{"compound": "vacant O site in a stack of (010)-oriented monoclinic HfO2 between TiN(001) contacts with 3.7×10¹⁴ more O atoms per cm²", "system": "4.7 Å from the electrode's outer plane at interface 2, in the monoclinic HfO2, at a site bonded to 3 Hf, 9.4×10¹³ per cm²", "method": "r2SCAN", "remark": "one site in one model; only metastable here", "charge state at the electrode's Fermi level [e]": 1, "number of Bader electrons that the electrode gains from the defect": 0.54, "shortest distance across the vacancy, Hf-Hf [Å]": 3.56}